Calculated properties

Compound  Space group  Case  Theory  Remark  Result
cubic TiWMn₄  F4̄3m  substitutional Mg on the Ti site (MgTi), 1 in 4  HSE06  -  average DOS within approximately ±0.4 eV of the Fermi level 0.796 states/eV per atom
tetragonal LaAl₃Si  I4mm  substitutional Ga on the Al site (GaAl) (5-fold site), 1 in 15  PBEsol  -  substitutional energy -0.44 eV
tetragonal CaIr₂Sn₂  P4/nmm  (110) face, 6.5 Å film  HISS+SOC  doubtful: it includes the strain energy of another functional's geometry  surface energy 1.25 J/m^2
monoclinic Ba₂Ca₇Se₃Te₆  Cm  -  r2SCAN+D4  -  theoretical bandgap 1.95 eV
GeBiTe3  P-31m  sheet, 4 layers  HSE06+D3(BJ)  -  electron affinity χ 4.26 eV
orthorhombic GeSi₃  Pmmn  -  LDA  -  average volume per atom 20.3 Å^3/atom
hexagonal La₃RhIn₃Sn₂  P6̄2m  (101̄0) face, 6.6 Å film  HSE06  -  average DOS within approximately ±0.2 eV of the Fermi level 0.440 states/eV per atom
tetragonal Cs₂MoCl₄I₂  I4/mmm  -  r2SCAN  -  largest local magnetic moment (spin contribution) 1.500 μ_B